{"formula": "tetragonal GeSi₃", "sg": "P-4m2, tetragonal", "xc": "GGA-PBEsol", "remark": "doubtful: the gap is so narrow that the bands may be inverted", "directionally averaged hole effective mass (harmonic mean) [mₑ]": 0.180}
{"formula": "monoclinic Li₂Pd₂PtSN₈", "sg": "C2/m, monoclinic", "case": "+1.5% shear strain between [010] and [001]", "xc": "PET-OMat-S (machine-learned potential)", "energy difference ΔE with respect to the unstrained lattice [meV/atom]": 0.301, "shear stress τ [GPa]": 0.521}
{"formula": "BaAl2HfO6", "sg": "I-42m", "xc": "r2SCAN meta-GGA", "remark": "doubtful: it includes the strain energy of another functional's geometry", "ΔE_f [eV atom⁻¹]": -3.20}
{"formula": "Fe3CoPtNi", "sg": "P4mm", "case": "+0.5% biaxial strain in the (001) plane", "xc": "GGA-PBEsol", "atomic volume [Å³ per atom]": 11.8}
{"formula": "tetragonal Ba₂TiSnO₆", "sg": "P4/mmm, tetragonal", "xc": "GGA-PBE", "remark": "doubtful", "conduction-band effective mass [mₑ]": 0.41}
{"formula": "tetragonal BaCaTi₂O₆", "sg": "P4/mmm, tetragonal", "case": "+5.4% shear strain between [110] and [001]", "xc": "GGA-PBE", "energy difference ΔE with respect to the unstrained lattice [meV/atom]": 9.055, "shear stress τ [GPa]": 4.837}
{"formula": "hexagonal molybdenum mononitride (MoN)", "sg": "P6₃/mmc, hexagonal", "case": "+2% biaxial strain in the (0001) plane, other dimensions held", "xc": "GGA-PBE", "average nearest-neighbour interatomic distance [angstrom]": 2.188, "shortest bond length from Mo to its first coordination sphere [angstrom]": 2.172, "distance from molybdenum to the furthest atom in its first coordination sphere [angstrom]": 2.235}
{"formula": "tetragonal HfZr₂SnS₈", "sg": "I-4, tetragonal", "case": "at 1 GPa", "xc": "GGA-PBEsol", "conduction-band effective mass [mₑ]": 0.50}
{"formula": "SnCl2", "case": "sheet", "xc": "HSE03", "calculated bandgap energy [eV]": 2.99}
{"formula": "tetragonal Sr₂TiRuO₆", "sg": "I4/m, tetragonal", "case": "-1.6% biaxial strain in the (001) plane", "xc": "GGA-PBEsol", "remark": "doubtful: the run may have ended in a false, metastable or unconverged electronic or spin state", "net spin moment [μB/atom]": 0.00}
{"formula": "rhombohedral HfZrC₂", "sg": "R-3m, rhombohedral", "xc": "MACE-MPA-0 (machine-learned potential)", "atomic volume [Å³ per atom]": 12.9}
{"formula": "ideal beta-cristobalite germanium dioxide", "case": "+2% biaxial strain in the (110) plane, other dimensions held", "xc": "GGA-PBEsol", "remark": "doubtful", "energy difference ΔE with respect to the unstrained lattice [meV/atom]": 13.26}
{"formula": "bismuth chloride (BiCl₃)", "case": "two-dimensional structure, -1.6% uniaxial strain in its plane, at right angles to a shortest lattice vector", "xc": "GGA-PBE", "electron affinity [eV]": 4.41}
{"formula": "CdMnCl₄", "case": "two-dimensional structure, +1.2% biaxial strain in its plane", "xc": "r2SCAN meta-GGA", "valence band maximum below the vacuum level [eV]": 6.94}
{"formula": "orthorhombic RuFe", "sg": "Cmmm, orthorhombic", "case": "at 4 GPa", "xc": "GGA-PBEsol", "electronic density of states near the Fermi level (within about 0.2 eV) [states/eV per atom]": 1.280, "mean carrier speed at the Fermi energy [10⁵ m/s]": 3.632, "spin polarization around the Fermi energy [%]": 4.22, "highest spin moment of any atom [μ_B]": 2.695}
{"formula": "tetragonal Sr₂TiSnO₆", "sg": "I4/m, tetragonal", "case": "at 2 GPa", "xc": "GGA-PBE", "calculated direct band gap [eV]": 2.918}